Simulation summary

Within r²SCAN, the Be_B-Si_As complex in zinc-blende BAs is found to have an acceptor ionization energy (-1/0) of 0.11 eV and a trap level E_t − E_v (-2/-1) of 0.76 eV.
Within r²SCAN+rVV10 with HSE06 band edges, Li on Mg's site in MgCdTe2 in Pmn21 (in the growth that favours it most) (remark: further charges may be stable) is found to have a formation energy for E_F in the middle of the band gap of 0.14 eV.
The random-alloy phase of CaV₀.₂₅Mo₀.₇₅O₃ in Pnma was studied in r²SCAN+U, where its atomic volume equals 11.7 A^3/atom.
A Si_Sc center in monoclinic BaSc₂Si₃O₁₀ in P2₁/m (in the growth limit that most favours this defect) was studied in r²SCAN with HSE06 band edges (remark: further charges may be stable), where its formation energy for E_F in the middle of the band gap equals 1.90 eV.